Within PBEsol, a 2D sheet of Al₂SeS (remark: doubtful) is found to have an ionization potential (IP) of 6.1 eV.

Within PBEsol, Ga_{Li} (site 2 of 2) in Li₂Ag₃Au₃ in P-6m2, No. 187 (x_Ga = 25%) (remark: doubtful: the k-mesh, or the interpolation on it, may be too coarse) is found to have a N(E) within ~0.4 eV of E_F of 0.301 states/eV per atom.

BaTiTe₃ in P6₃/mmc, No. 194 was studied in PBE, where its N(E) within ~0.4 eV of E_F equals 0.496 states/eV per atom.

Neutral V_{As} (site 2 of 3) in Al₂AsP in P3m1, No. 156 (relative to the pure elements, supercell of 48 atoms) was studied in LDA (remark: doubtful), where its defect formation energy equals 3.7 eV.

Within PET-MAD-S 1.6 (machine-learned potential), the (10-10) surface of Mo₃InSe₃ in P6₃/m, No. 176 (thickness t = 15.2 Å) is found to have a surface energy γ of 0.1 J/m2.

Within PET-OMAD-S+D3(BJ) (machine-learned potential), a sheet of Bi3SbTe6 in Cm (2 layers) is found to have a cleaving energy of 0.7 J/m2.

KNa₂TaNb₂O₉ in Pm, No. 6 was studied in revTPSS (remark: doubtful: it includes the strain energy of another functional's geometry), where its ΔE_f equals -2.4 eV atom⁻¹.

The (001) surface of rock salt PbTe (thickness t = 12.9 Å) was studied in r2SCAN, where its ⟨d_NN⟩ equals 3.064 Å, its slab thickness between the outermost nuclei equals 9.864 Å and its minimum nearest-neighbour distance equals 3.048 Å.

ScIn₃O₆ in R3, No. 146 was studied in MACE-MPA-0+D3(BJ) (machine-learned potential), where its Hill-averaged shear modulus G_H equals 66.20 GPa, its Young's modulus (Voigt–Reuss–Hill average) equals 174.9 GPa, its second-order elastic constant C11 equals 274.3 GPa, its second-order elastic constant C12 equals 141.7 GPa, its second-order elastic constant C13 equals 110.0 GPa and its second-order elastic constant C33 equals 214.8 GPa.

The (010) surface of Li4GeSiS6 in Cm (5.9 Å film) was studied in HSEsol, where its conduction band minimum below the vacuum level equals 3.1 eV.

Within PBE, neutral Siᵢ in GeSi₂N₄ in Cc, No. 9 (28-atom supercell) is found to have a maximum displacement of a host atom from its unrelaxed position of 0.798 Å.

The (010) surface of Ta2NbCN2 in Amm2 (9.2 Å film) was studied in r2SCAN, where its surface energy γ equals 3.4 J/m2.